Computed values

1. Ru(0001) surface with a 1/4 ML p(2×2) oxygen adlayer in hcp hollow sites, surface O atom (bonded to 3 Ru, and to Ti of the adsorbate; 0.4 Å above the adsorbate-free surface's top heavy atom; one of 2 alike) beside reacted TiCl4 (split into Cl3Ti (on O and Ru) and Cl (on Ru)), adsorbed at an areal density of 0.99/nm²: PBEsol ΔSCF on r2SCAN+rVV10 geometries (remark: its lab check passed, but had no case like this; other products may be lower) Fermi-referenced O 1s XPS binding energy calibrated to a single measured peak 530.48 eV
2. t-ZrO2 (112) slab in vacuum (P42/nmc, 8 cation layers), lattice allowed to relax in the film plane, areas evaluated as cut, nothing adsorbed, axes of the 3.6 × 3.6 × 5.2 Å cell: r2SCAN+rVV10 (remark: not checked against measurements; the film left that phase as it relaxed, and what it became depends on the search) mean nearest-neighbor cation–anion distance in cation layer 1 from the surface (two-face average) 2.122 Å, mean nearest-neighbor cation–anion distance in cation layer 2 from the surface (two-face average) 2.137 Å, mean nearest-neighbor cation–anion distance in cation layer 3 from the surface (two-face average) 2.154 Å, mean nearest-neighbor cation–anion distance in cation layer 4 from the surface (two-face average) 2.143 Å
3. model SiOCH: methylated a-SiO2, 2.8 Si-CH3 nm⁻², 1.4 OH nm⁻², reaction O-H* + BuCN → O-(BuCN·H)* (BuCN = pentanenitrile), cell footprint 1.45 nm²: rev-vdW-DF2//r2SCAN+rVV10 (remark: not checked against measurements; one patch of a glass that a learned potential made; the slab may have a lower form) adsorbed-product state energy with respect to the isolated reactants (with annealing of the surface) -0.66 eV
4. the intermediate in the aqueous cleavage of the Si-Cl bond of SiH(SiH3)2-Cl (a cluster model of silicon after a halogen's etch) by HF, 3 further explicit waters, etchant at 1 mol/L, associative path; at this point: adduct: B3LYP-D4/C-PCM Si–Cl(leaving group) distance 2.777 Å, Si–F distance to the incoming group 1.711 Å, angle subtended at the central atom by the added group and the leaving group 175 deg
5. Ti at the Σ13 (431)[-111] symmetric tilt grain boundary in bcc Mo, substituting for Mo, 3.95 solute atoms per nm²: r²SCAN (remark: the solute's site lies off the boundary plane) d_min(Ti-Ti) 2.73 Å, shortest Ti-Mo contact 2.75 Å, q_Bader(Ti solute) 1.08 e, segregation-induced normal expansion of the grain boundary, relative to the undecorated boundary 0.01 Å
6. gaseous MgO, name: magnesium monoxide: ωB97X-D3(BJ) R_Mg–O 1.879 Å
7. gas-phase BH2(SiH3) fragmenting into BH(SiH3) and atomic hydrogen: r2SCAN-D4//ωB97X-D3(BJ) (remark: not checked against measurements) energy required to break the bond at T = 0 K 4.11 eV
8. amorphous Al2O3 with 7.2 OH per nm², reaction O-H* + WCl5 → O-WCl4* + HCl at a full inhibitor layer of bis(dimethylamino)dimethylsilane (bound by SiMe2(NMe2)2 + H* → SiC4H12N* + C2H7N; 1.8 per nm²), 1.11 nm² cell, gas at 10 Pa: transition-state theory on r2SCAN+rVV10 (remark: not checked against measurements; from a constrained structure, not a true saddle; one patch of a glass that a learned potential made; the slab has a lower form; the top may be a constrained point on the way into the layer; with estimated vibrations) log10(r_net / s⁻¹) per site at 250 °C, competing reactions neglected 1.2, log10(r_net / s⁻¹) per site at 400 °C, competing reactions neglected 0.7, log10(r_net / s⁻¹) per site at 550 °C, competing reactions neglected 0.5
9. borophosphosilicate glass with three B and two P to 14 Si (modelled as Si28B6P4O75), reaction B-O + HF → B-F + H-O of one molecule with one B-O bond, at one 1.37 Å bond picked for a low transition state, with the attacked B bonded to 3 O, and the leaving O to 1 B and 1 Si at an angle of 127° to the bond: PBE0-D3(BJ) on r2SCAN+rVV10 geometries (remark: not checked against measurements; the glass is a bond-switching model) relative energy ΔE of the reactant complex (free gas + empty glass = 0) -0.37 eV
10. tungsten carbide [P-6m2], dissolved Si, rich conditions defined by equilibrium with the elemental solids or by vacancy formation energies falling to zero, other intermetallic or compound phases disregarded: r²SCAN (remark: not checked against measurements) activation energy for interstitial diffusion at equilibrium under W-rich conditions, referenced to the most stable site 5.30 eV, activation energy for interstitial diffusion at equilibrium under C-rich conditions, referenced to the most stable site 4.84 eV
11. gaseous IrCl(NH2)⁺, triplet, cation of: amidochloroiridium: ωB97M-V//ωB97X-D3(BJ) electronic energy of the S = 2 state relative to the S = 1 state 0.50 eV
12. gaseous SnCl2(OtBu), name: (tert-butoxo)dichlorotin: B2GP-PLYP-D3(BJ)//ωB97X-D3(BJ) (remark: not checked against measurements; the ion is at best metastable) ionization energy (adiabatic) 7.96 eV
13. reduced-density amorphous InGaZnO4 (ρ = 5.53 g cm⁻³), In atom (neighbours O at 2.05, 2.11 and 2.18 Å; nearest metal Zn at 3.30 Å; 2.51 Å from the defect) with the most spin in its sphere at an O vacancy holding one H (charge 0; as H on metal; the missing O was bonded to 3 In and 1 Ga; nearest metals Ga at 1.9 Å, In at 2.3 Å, In at 2.5 Å, In at 2.8 Å and In at 2.9 Å): HSE06 on r2SCAN geometries (remark: not checked against measurements; a learned potential made the glass; this method's Ga and In couplings were 30 to 70% too small in two measured radicals; the isotropic part lacks core polarization; this form is never the stable one in HSE06) ¹¹⁵In Fermi contact hyperfine coupling 5735 MHz, ¹¹⁵In hyperfine interaction along the principal axis of weakest coupling 5619 MHz, principal hyperfine parameter Aii of ¹¹⁵In (second largest in magnitude) 5625 MHz, principal value of A(¹¹⁵In) with the largest magnitude 5963 MHz
14. unpassivated, adsorbate-free Si(001) surface, 2×1, neutral N atom on Si's site, cell cross-section 2.36 nm² parallel to the surface: r2SCAN+rVV10 (remark: includes a rearrangement of the surface; the dopant has lost some of that site's bonds) average bond length between N in the second atomic layer and its host neighbors 1.82 Å
15. clean (010)-oriented NiSi surface (Pnma convention, b shorter than a and c), F atom (bonded to Si of the surface) of reacted CF3 (split into CF2 (on Si) and F (on Si)), adsorbed at an areal density of 0.89/nm²: r2SCAN ΔSCF on r2SCAN+rVV10 geometries (remark: not checked against measurements; the thin slab distorts; the surface is metastable, as it has a lower form; other products may be lower) F 1s core-level shift (CLS) from F bound to H in gas-phase HF after conversion to the vacuum scale by adding the adsorbate-free surface's work function -4.68 eV, F 1s CLS in the initial-state approximation, relative to F bonded to H in gas-phase HF, after addition of the adsorbate-free slab's work function -0.09 eV, final-state effect on the F 1s core-electron binding energy shift from F bonded to H in gaseous HF, with energy scales aligned by adding the adsorbate-free surface's work function -4.59 eV
16. aqueous half-reaction [RuO2(OH)(H2O)2]⁺ + H2O + 2 e⁻ ⇌ [Ru(OH)5(H2O)]⁻: r2SCAN-D4/SMD//B3LYP-D4 with 12 explicit outer waters (remark: the method's mean absolute error on like measurements is 0.30 V; a closed shell was kept, though an open one is lower) E°_red (vs. SHE) 0.75 V
17. the gas-phase dissociative electron attachment e⁻ + RhHF2 → RhHF + F⁻: B2GP-PLYP-D3(BJ)//ωB97X-D3(BJ) (remark: not checked against measurements) Eth (thermochemical, 0 K) 0.50 eV
18. otherwise H-covered Si(110), band of the bend of SiH bonded to three Si (4 modes per cell) at the reacting site after the step SiH3Cl(g) → SiH3* + Cl* (at two bonded surface atoms (bare Si and bare Si)), 1.3 nm² cell: PBEsol (remark: the product may have lower forms) intensity-weighted ⟨ν̃_harm⟩ 597 cm-1
19. Fe on W's site in free-standing monolayer 2H-WSe2: HSE06 (remark: a hybrid suits the metal reservoir poorly; not checked against measurements) zero-charge formation energy from bcc Fe and bcc W metals 2.67 eV
20. aluminum(5 5 3) surface [Fm-3m], stepped surface with (111) terraces, unreconstructed: LDA on rescaled PBEsol geometries (remark: not checked against measurements) electron work function 4.22 eV [lab value: Al (Fm-3m): work function 4.25 eV (approximate value)]
21. palladium silicide(10-11) surface [P-62m], outer planes as cut: Pd/Pd/Si/PdSi at depths of 0.0/0.5/0.7/1.2 Å: rev-vdW-DF2 (remark: not checked against measurements) surface energy γ (at mid-range chemical potentials) 1.69 J/m2, surface energy γ (Si-poor limit) 1.75 J/m2, surface energy γ (Si-rich limit) 1.63 J/m2
22. gaseous PbI4⁺, doublet, cation of: lead tetraiodide: ωB97X-D3(BJ) zero-point vibrational energy 0.063 eV, lowest harmonic vibrational frequency 35 cm-1, highest ν_harm 235 cm-1
23. bimolecular oxidative-addition reaction between Rh(CH2CHCH2)(CO)2(g) and H2(g) producing RhH2(CH2CHCH2)(CO)2(g): ωB97M-V//ωB97X-D3(BJ) (remark: this method missed its lab check on transition metals' reaction enthalpies; a species has a lower, rearranged form) ΔrH(298 K) 27.3 kJ mol⁻¹, Gibbs free energy of reaction at 100 °C and 1 bar 71.2 kJ mol⁻¹, Gibbs free energy of reaction at 200 °C and 1 bar 83.2 kJ mol⁻¹, Gibbs free energy of reaction at 300 °C and 1 bar 95.3 kJ mol⁻¹, Gibbs free energy of reaction at 400 °C and 1 bar 107.5 kJ mol⁻¹
24. amorphous Si3N4 with areal densities of 4.3 × 10¹⁴ NH2/cm² and 4.3 × 10¹⁴ NH/cm², surface Si atom (bonded to 3 N, and to N of the adsorbate; 1.4 Å below the adsorbate-free surface's top heavy atom) beside intact adsorbed BuNH2, adsorbed at an areal density of 0.86/nm²: r2SCAN on r2SCAN+rVV10 geometries (remark: one small patch, and a learned potential made the glass; the surface is metastable, as it has a lower form; a bond of the surface opens) net Bader charge of the silicon atom in the ground state 3.07 e, q_Bader(Si) with the core hole (hole charge included) 3.01 e
25. Ga2O3 in the amorphous phase, O atom (of a hydroxyl; neighbours Ga at 1.90 Å (which has 5 O), Ga at 2.01 Å (6 O); H at 0.969 Å; 0.97 Å from the defect) at interstitial H (charge +1; as a hydroxyl; nearest metals Ga at 2.3 Å, Ga at 2.6 Å, Ga at 2.7 Å, Ga at 2.8 Å and Ga at 2.9 Å), broadened by 1 eV, energy scale aligned to the experimental peak of ZnO: LAK with a full core hole on r2SCAN geometries (remark: not checked against measurements; a learned potential made the glass; includes a lasting rearrangement of the glass) σ_peak (O K-edge absorption, 1st of 2 peaks) 1.39 Mb, peak absorption cross section at the oxygen K edge (2nd peak out of 2) 0.74 Mb
26. bare RuAl(110), Cl atom (in Cl3Nb; bonded to Nb; Cl-Nb 2.33 Å) of reacted NbCl5 (split into Cl3Nb (on Al and Ru) and 2 × Cl (on Al and Ru)), coverage 1.00 per nm²: PBEsol ΔSCF on r2SCAN+rVV10 geometries (remark: its lab check passed, but had no case like this; other products may be lower) Fermi-referenced Cl 2p3/2 XPS binding energy calibrated to a single measured peak 198.71 eV
27. wurtzite AlN with Zn on 8.33% of the cation sites and Zr on 8.33% of the cation sites, (0001) film at 0% biaxial strain, one quasi-random Al40Zn4Zr4N48 cell: r²SCAN (remark: the same calculation in HSE06 missed its lab check) theoretical VBM–CBM gap (counting any defect levels) 2.72 eV
28. lithium tantalate [R3c], LiNbO3-type, uniaxial tension along [10-11], other stress components relaxed: r²SCAN (remark: past the first instability in r2SCAN) ε_trans (⊥ load, ⊥ [-12-10]) at ε_axial = +15% -0.6 %, ε_trans (⊥ load, ⊥ [-12-10]) at ε_axial = +17.5% -0.9 %, ε_trans (⊥ load, ⊥ [-12-10]) at ε_axial = +18.9% -1.1 %, ε_trans (⊥ load, ⊥ [-12-10]) at ε_axial = +20% -1.4 %, ε_trans (⊥ load, ⊥ [-12-10]) at ε_axial = +21.2% -1.7 %, ε_trans (⊥ load, ⊥ [-12-10]) at ε_axial = +22.5% -2.1 %
29. the gas-phase dissociative electron attachment e⁻ + CH2FCH2F → CH2FCHF + H⁻, parent molecule: 1,2-difluoroethane: B2GP-PLYP-D3(BJ)//ωB97X-D3(BJ) (remark: not checked against measurements) Eth (thermochemical, 0 K) 3.61 eV
30. clean Si(001)-2×1 at an in-plane strain of +1.5%, reaction Sn (adatom) + Si (top layer) → Sn (top layer) + Si (adatom) (incorporation of an adatom), cell cross-section 2.44 nm² parallel to the surface: r2SCAN+rVV10 (remark: not checked against measurements) incorporation energy (negative if favorable) 0.17 eV
31. free pair of neutral nickel and lead atoms, lowest-energy electronic solution found, head-on encounter, energy as ECM: scalar-relativistic r2SCAN (remark: not checked against measurements; lacks spin-orbit coupling, which matters here) classical turning point at 1 eV 1.863 Å, classical turning point at 3 eV 1.777 Å, classical turning point at 10 eV 1.613 Å, classical turning point at 30 eV 1.402 Å, classical turning point at 100 eV 1.141 Å, classical turning point at 300 eV 0.903 Å
32. free pair of neutral fluorine and tungsten atoms, lowest state found, referenced to the free atoms: scalar-relativistic MP2 (remark: not checked against measurements) interaction energy ΔE_int at 0.6 Å 520.0 eV, interaction energy ΔE_int at 0.7 Å 286.2 eV